- tetragonal Fe3Co3Ga2C (iron cobalt gallium carbide) in P4mm, #99, +1% equibiaxial strain in (001), other strain components zero: PBEsol near-Fermi-level density of states (DOS, window half-width ≈ 0.2 eV) 0.695 states/eV per atom, near-EF spin polarization -58.30 %, largest atomic spin magnetic moment 2.508 μB
- HfZr in P-6m2, +3% biaxial strain in the (0001) plane, other dimensions held: LDA near-Fermi-level density of states (DOS, window half-width ≈ 0.2 eV) 0.941 states/eV per atom
- TaMo3N4 in R-3m: LDA near-Fermi-level density of states (DOS, window half-width ≈ 0.2 eV) 0.607 states/eV per atom
- orthorhombic Au-Sn compound AuSn4 in Ccce, #68: PW91 near-Fermi-level density of states (DOS, window half-width ≈ 0.2 eV) 0.410 states/eV per atom
- monoclinic Ti2SiTe6 in C2/m, #12, +1% equibiaxial strain in (001): PBE+D3(BJ) near-Fermi-level density of states (DOS, window half-width ≈ 0.2 eV) 0.459 states/eV per atom, avg. in-plane stress (+ = tension) 0.948 GPa
- orthorhombic Ta-Ru-Ag-Co compound TaRuAgCo in Pmmm, #47: r2SCAN near-Fermi-level density of states (DOS, window half-width ≈ 0.2 eV) 0.354 states/eV per atom, average vF 4.186 10⁵ m/s, near-EF spin polarization -57.90 %, largest atomic spin magnetic moment 1.244 μB
- C54 titanium disilicide: PBE near-Fermi-level density of states (DOS, window half-width ≈ 0.2 eV) 0.362 states/eV per atom
- rhombohedral Cu-Al compound CuAl3 in R-3m, #166: PBEsol near-Fermi-level density of states (DOS, window half-width ≈ 0.2 eV) 0.412 states/eV per atom
- orthorhombic Ti-Ta-Al compound TiTaAl4 in Amm2, #38, +2% equibiaxial strain in (010): PBE near-Fermi-level density of states (DOS, window half-width ≈ 0.2 eV) 0.455 states/eV per atom, strain energy per atom 8.935 meV/atom, avg. in-plane stress (+ = tension) 4.223 GPa
- orthorhombic PdNiGe2 (palladium nickel germanide) in Pmn21, #31, [001] axis strained uniaxially by +1%: PBEsol near-Fermi-level density of states (DOS, window half-width ≈ 0.2 eV) 0.318 states/eV per atom, strain energy per atom 0.490 meV/atom, stress along the uniaxial loading direction (positive for tension) 1.092 GPa
- tetragonal NiCoSi2 (nickel cobalt silicide) in P4/mmm, #123, keeping the RuCoSi2 lattice: LDA (VWN) near-Fermi-level density of states (DOS, window half-width ≈ 0.2 eV) 0.617 states/eV per atom, average vF 3.958 10⁵ m/s
- Ni6Si2Ge in P-6, at 10 GPa: r2SCAN near-Fermi-level density of states (DOS, window half-width ≈ 0.2 eV) 0.299 states/eV per atom
- monoclinic ZrWSi4 (zirconium tungsten silicide) in C2/m, #12: LDA near-Fermi-level density of states (DOS, window half-width ≈ 0.2 eV) 0.300 states/eV per atom
- ZrMoN2 in R-3m, at 10 GPa: rSCAN near-Fermi-level density of states (DOS, window half-width ≈ 0.2 eV) 0.481 states/eV per atom, average vF 5.103 10⁵ m/s
- rhombohedral SbFeO3 in R3c, #161, spin-polarized, FM: LDA near-Fermi-level density of states (DOS, window half-width ≈ 0.2 eV) 0.788 states/eV per atom, near-EF spin polarization -59.26 %, largest atomic spin magnetic moment 1.975 μB
- tetragonal CaCu2Si2 (calcium copper silicide) in I4/mmm, #139, at 8 GPa: PBE near-Fermi-level density of states (DOS, window half-width ≈ 0.2 eV) 0.289 states/eV per atom
- Sr2PtO2S2 in Imm2: LDA+SOC (remark: doubtful) near-Fermi-level density of states (DOS, window half-width ≈ 0.2 eV) 0.113 states/eV per atom
- NbW2S5Se, two-dimensional structure, uniaxial strain of +3% parallel to the shortest primitive vector: PBEsol near-Fermi-level density of states (DOS, window half-width ≈ 0.2 eV) 0.328 states/eV per atom
- SbTaAs2Cl2 in P3m1, at 8 GPa: LDA near-Fermi-level density of states (DOS, window half-width ≈ 0.2 eV) 0.537 states/eV per atom
- orthorhombic ordered ScGa0.5Al0.5 in Cmmm, #65, +1.6% equibiaxial strain in (100): optB86b-vdW near-Fermi-level density of states (DOS, window half-width ≈ 0.2 eV) 0.659 states/eV per atom, average vF 3.067 10⁵ m/s
- Ta2CrC3 in Immm: PBE near-Fermi-level density of states (DOS, window half-width ≈ 0.2 eV) 0.260 states/eV per atom, near-EF spin polarization 0.75 %, largest atomic spin magnetic moment 2.442 μB
- tetragonal copper indium oxide (CuInO2) in P4mm, #99: LDA near-Fermi-level density of states (DOS, window half-width ≈ 0.2 eV) 0.286 states/eV per atom, average vF 5.841 10⁵ m/s
- orthorhombic Mo-Ta-W compound MoTaW2 in Cmm2, #35: PBEsol near-Fermi-level density of states (DOS, window half-width ≈ 0.2 eV) 0.388 states/eV per atom, average vF 7.375 10⁵ m/s, free-carrier plasma energy averaged over all directions 6.907 eV, ρ × λ (directional average) 9.427 10⁻¹⁶ Ω m²
- orthorhombic CaCuOSe in Pmmm, #47: PBEsol (remark: doubtful) near-Fermi-level density of states (DOS, window half-width ≈ 0.2 eV) 0.291 states/eV per atom
- trigonal Co-Cu compound Co3Cu in P-3m1, #164, +1.5% equibiaxial strain in (11-20): PBEsol near-Fermi-level density of states (DOS, window half-width ≈ 0.2 eV) 0.786 states/eV per atom, near-EF spin polarization -58.56 %, largest atomic spin magnetic moment 1.582 μB, avg. in-plane stress (+ = tension) 5.726 GPa
- tetragonal ordered Sr0.5Ca0.5CuO2 in I4/mmm, #139, -1% equibiaxial strain in (001): PW91 near-Fermi-level density of states (DOS, window half-width ≈ 0.2 eV) 0.185 states/eV per atom, strain energy per atom 3.300 meV/atom, avg. in-plane stress (+ = tension) -3.935 GPa
- hexagonal TaNbVN3 (tantalum niobium vanadium nitride) in P-6, #174, +3% equibiaxial strain in (11-20): PBE near-Fermi-level density of states (DOS, window half-width ≈ 0.2 eV) 0.211 states/eV per atom
- orthorhombic ReB (rhenium boride) in Cmcm, #63: PBE near-Fermi-level density of states (DOS, window half-width ≈ 0.2 eV) 0.466 states/eV per atom, average vF 5.954 10⁵ m/s
- rhombohedral InNbS4 (indium niobium sulfide) in R-3m, #166, at 10 GPa: PBE (remark: doubtful) near-Fermi-level density of states (DOS, window half-width ≈ 0.2 eV) 0.480 states/eV per atom
- fcc chromium metal: PBE near-Fermi-level density of states (DOS, window half-width ≈ 0.2 eV) 1.838 states/eV per atom, average vF 3.196 10⁵ m/s
- half-Heusler MgPtSb in F-43m: PBE near-Fermi-level density of states (DOS, window half-width ≈ 0.2 eV) 0.430 states/eV per atom, average vF 7.688 10⁵ m/s, isotropic shear modulus μ (Hill approximation) 34.54 GPa, polycrystalline Young's modulus (Hill) 91.72 GPa, elastic constant C11 128.7 GPa, elastic constant C12 68.81 GPa
- monoclinic RuNi3Si4 (ruthenium nickel silicide) in Pm, #6: r2SCAN near-Fermi-level density of states (DOS, window half-width ≈ 0.2 eV) 0.209 states/eV per atom